Computed values

Within a photovoltaic cell's simulation (drift-diffusion from r²SCAN and HSE06, with an input set by hand), AgAsLi2S4 in I-4 (light: 520, lifetime: 1, gap: HSE06, bands: semilocal, shift: -0.45) (remark: with an input set by hand) is found to have an optical-to-electrical conversion efficiency under 520 nm laser irradiation of 35.9 %, an open-circuit voltage under 520 nm laser illumination of 1.60 V, a short-circuit current density Jsc normalized to laser irradiance at 520 nm of 340 mA/W and a J–V curve fill factor at a laser wavelength of 520 nm of 66 %.
Within a photovoltaic cell's simulation (drift-diffusion, with HSE06's gap and AMSET on r²SCAN's bands), AcBi2Na3Se6 in C2/m (light: 520, lifetime: 1, gap: HSE06, bands: semilocal) is found to have an optical-to-electrical conversion efficiency under 520 nm laser irradiation of 49.2 %, an open-circuit voltage under 520 nm laser illumination of 1.45 V, a short-circuit current density Jsc normalized to laser irradiance at 520 nm of 405 mA/W and a J–V curve fill factor at a laser wavelength of 520 nm of 84 %.